First-principles data

| crystal | system | theory | remark | result |
|---|---|---|---|---|
| breakdown of RuCl(CO)₂ already adsorbed on Al/Ru-terminated RuAl(110) into RuCl(CO)* and CO* | - | RPBE//rev-vdW-DF2 | - | E_a from the adsorbed reactant 0.25 eV |
| SiH₃OCH₃* dissociation to SiH₂OCH₃* + H* over Si-terminated HfSi(210) (lattice constants b < c < a) | - | RPBE//rev-vdW-DF2 | - | E_a from the adsorbed reactant 0.16 eV; energy of the activated complex relative to the reactant in the gas phase -0.58 eV |
| dissociation of adsorbed HCOOH into adsorbed COOH and H on Cl-precovered Ir(111) (7.8 Cl atoms per nm²) | 1.03 nm² of surface per periodic cell | rev-vdW-DF2 | this method missed its lab check on clean surfaces' barriers; the layer rearranges into a higher form than its reference, and a lower one may exist; the search may have missed a lower arrangement of the layer | E_a from the adsorbed reactant 0.62 eV; reverse activation energy relative to the separately adsorbed products 0.89 eV; energy of the activated complex relative to the reactant in the gas phase 0.33 eV |
| the reaction AlCl2F* → AlCl2* + F* on Al-terminated D023-ZrAl3(110) | - | RPBE//rev-vdW-DF2 | - | E_a from the adsorbed reactant 0.44 eV; energy of the activated complex relative to the reactant in the gas phase -1.11 eV |
| reaction Mo(C6H6)2* → Mo(cyclo[CCHCHCHCHCH])(C6H6)* + H* on Mo(321) precovered with 10.8 H per nm² | 1.67 nm² of surface per periodic cell | optB88-vdW//rev-vdW-DF2 | the same calculation in rev-vdW-DF2 missed its lab check on clean surfaces' barriers; an adsorbate's ring lies on the surface, and has nearly left its metal | E_a from the adsorbed reactant 0.72 eV |
| adsorbed HCOOH → adsorbed COOH + adsorbed H on Ru(101̄5) bearing 1.2 adsorbed chd per nm² | 1.69 nm² cell, chd: 1,3-cyclohexadiene | r2SCAN+rVV10//rev-vdW-DF2 | the same calculation in rev-vdW-DF2 missed its lab check on clean surfaces' barriers; the saddle is mainly another motion than the bond's breaking | E_a from the adsorbed reactant 0.20 eV; reverse activation energy relative to the separately adsorbed products 0.91 eV |
| elementary step *Al(acac) → *Al + *acac over Rh(100) | acac: acetylacetonate | RPBE//rev-vdW-DF2 | DFT didn't follow the whole path | E_a from the adsorbed reactant 0.95 eV |
| dissociation of adsorbed SiBr₂I into SiBr₂* and I* on Si-terminated Mo₅Si₃(110) | - | r2SCAN+rVV10//rev-vdW-DF2 | the same calculation in rev-vdW-DF2 missed its lab check; further bonds break past the saddle | E_a from the adsorbed reactant 0.19 eV |
| SiHCl₃* → SiCl₃* + H* on Si-terminated C54-TiSi₂(111) with 8.8 Br/nm² preadsorbed | 1.36 nm² of surface per periodic cell | RPBE//rev-vdW-DF2 | the surface itself rearranges; the layer has a lower arrangement that the search missed; the search may have missed a lower arrangement of the layer; may include a further rebuilding of the surface; the layer is metastable; the reactant is unbound in this method, so this means little | E_a from the adsorbed reactant 2.23 eV |
| Al(dmap)Cl₂* → AlCl₂* + dmap* on the Al-terminated NiAl(100) surface | dmap: 1-dimethylamino-2-propoxide | RPBE//rev-vdW-DF2 | only an estimate, as no saddle converged; further bonds break past the saddle | E_a from the adsorbed reactant 1.18 eV; energy of the activated complex relative to the reactant in the gas phase 0.16 eV |
| reaction AlH3(N(CH3)3)* → AlH2(N(CH3)3)* + H* on Al-terminated Al3Ta(110) precovered with 8.6 CH3O per nm² | 1.4 nm² of surface per periodic cell | rev-vdW-DF2 | this method missed its lab check on clean surfaces' barriers; an adsorbed state may be short-lived; it may split as it lands; the layer has a lower arrangement that the search missed; the surface itself rearranges; the layer rearranges into a higher form than its reference, and a lower one may exist; only an estimate, as no saddle converged | E_a from the adsorbed reactant 0.50 eV |
| dissociation of adsorbed SiFCH₃ into adsorbed SiCH₃ and F on Ni/Si-terminated NiSi(010) (b < a < c setting) | - | rev-vdW-DF2 | this method missed its lab check | E_a from the adsorbed reactant 0.22 eV |
| the reaction AlH2(N(CH3)3)* → AlH(N(CH3)3)* + H* on Al/Cu-terminated η2-CuAl(001) (axes b < c < a) | - | RPBE//rev-vdW-DF2 | - | E_a from the adsorbed reactant 0.62 eV |
| dissociation of adsorbed Al(C₂H₅)F into Al(C₂H₅)* and F* on Al-terminated Ni₂Al₃(101̄1) | - | r2SCAN+rVV10//rev-vdW-DF2 | the same calculation in rev-vdW-DF2 missed its lab check | E_a from the adsorbed reactant 0.23 eV |
| step Al(CH₃)Cl* → AlCl* + CH₃* on the θ phase of CuAl₂, (101) facet, Al/Cu-terminated | - | optB88-vdW//rev-vdW-DF2 | the same calculation in rev-vdW-DF2 missed its lab check | E_a from the adsorbed reactant 0.72 eV |
| reaction Hf(CH3OH)(MeCp)2(NH2)* → Hf(MeCp)2(NH2)* + CH3OH* on Hf/N-terminated HfN(100) | - | r2SCAN+rVV10//rev-vdW-DF2 | the same calculation in rev-vdW-DF2 missed its lab check | E_a from the adsorbed reactant 0.57 eV |